- CaFe2PAs in I4mm, No. 107, ε_[100] = -1%, uniaxial: GGA-PBEsol computed E_gap 0.00 eV